DFT results

CaMgS2 (calcium magnesium sulfide) (space group #123) was studied in PBEsol+D3, where its mixing enthalpy with respect to Fm-3m CaS and Fm-3m MgS equals 60.59 meV/atom.